compound  symmetry  case  functional  remark  result
zincblende Ge0.5Si0.5  -  point defect Mg_Ge  DD-RSH-CAM  a charge may not be stable  transition level above valence band (0/-1) 0.47 eV; transition level below conduction band (0/-1) 0.53 eV; transition level above valence band (-1/-2) 0.66 eV; transition level below conduction band (-1/-2) 0.34 eV
BaNi2Al9  P6/mmm  relaxed using the r2SCAN functional  r²SCAN  -  product ρλ of resistivity and mean free path (constant mean free path, along a) 20.1 ×10⁻¹⁶ Ω m²; product ρλ of resistivity and mean free path (constant mean free path, along c) 16.2 ×10⁻¹⁶ Ω m²; product ρλ of resistivity and mean free path (constant mean free path, from the conductivity's mean over directions) 18.6 ×10⁻¹⁶ Ω m²
single In atom inserted into an organosilicate glass network (SiCOH) with a 2:3 ratio of methyl groups to Si atoms  -  +2 charge state, Fermi level at the middle of the gap, averaged over supercells using the most stable site in each  DD-PBE0 on r2SCAN geometries  not checked against measurements; the glass is a bond-switching model  solution energy (against a free In atom) 1.31 eV
gaseous ZnMe2(NHMe2)  -  name: (dimethylamine)dimethylzinc  ωB97M-V//ωB97X-D3(BJ)  -  C 2p share of the orbital emptied by vertical ionization 85 %; C 2s share of the orbital emptied by vertical ionization 7 %; share of the orbital emptied by vertical ionization that lies outside the free atoms' occupied shells 5 %; root-mean-square radius of the orbital emptied by vertical ionization 2.0 Å
CoSi2  -  (132) surface, fluorite structure, unreconstructed, terrace ending in a whole Si-Co-Si layer, vicinal to (111), lowest-energy edge termination in PBEsol at midway chemical potentials, whose least coordinated atom is Si with 5 neighbours, with 1 more Si atom per period than the crystal and its terraces would have  LDA on rescaled PBEsol geometries  not checked against measurements  work function 5.1 eV
amorphous Si3N4 film surface with NH2 and NH site densities of 4.3 and 4.3 nm⁻², respectively  -  reaction [C5H7O2]* + Ru(tmm)(CO)3 → [C5H7O2]Ru(tmm)(CO)2* + CO (Ru(tmm)(CO)3 = tricarbonyl(trimethylenemethane)ruthenium) at a full inhibitor layer of acetylacetone (enol) (bound by Hacac + NH2* → C5H7O2* + NH3; 3.4 per nm²), supercell area of 1.16 nm²  ωB97M-V//r2SCAN+rVV10  not checked against measurements; from a constrained structure, not a true saddle; its edge-sharing tetrahedra may be unusually reactive; one patch of a glass that a learned potential made; the slab has a lower form  transition-state energy (relative to the separated reactants) 1.45 eV; activation barrier (from the adsorbed state) 1.99 eV
a-SiO2 with an OH site density of 4.1 sites/nm²  -  reaction O-H* + Hf(MeCp)2Me(OMe) → O-Hf(MeCp)2Me* + MeOH (Hf(MeCp)2Me(OMe) = methoxo(methyl)bis(methylcyclopentadienyl)hafnium) at a full inhibitor layer of (dimethylamino)trimethylsilane (bound by SiMe3(NMe2) + H* → SiC3H9* + C2H7N; 2.8 per nm²), less one molecule per cell,, 1.45 nm² slab cell, gas phase at 10 Pa  transition-state theory on ωB97M-V//r2SCAN+rVV10  not checked against measurements; an unconfirmed saddle; one patch of a glass that a learned potential made; the slab has a lower form; with estimated vibrations  Arrhenius activation energy of the reaction from the adsorbed state (250 °C) 0.65 eV; log10 of the rate constant of the reaction from the adsorbed state in s⁻¹ (250 °C) 4.5; log10 of the reverse rate constant in s⁻¹ (250 °C) 10.7; log10 of the reaction probability per collision (250 °C) -4.7
the aqueous cleavage of the Ge-O bond of GeH2(GeH3)-OH (a cluster model of germanium) by HF  -  3 further explicit waters, etchant at 1 mol/L, associative path  LC-ωPBE-D3(BJ)/SMD//B3LYP-D4  this method missed its lab check  Gibbs energy of the reactant complex relative to the separated reactants (25 °C) 15.2 kJ/mol; Gibbs energy of the first transition state relative to the separated reactants (Ge-F forms and 4 H transfers, 25 °C) 64.0 kJ/mol; Gibbs energy of the intermediate relative to the separated reactants (adduct, 25 °C) 11.5 kJ/mol; Gibbs energy of the product complex relative to the separated reactants (25 °C) 10.5 kJ/mol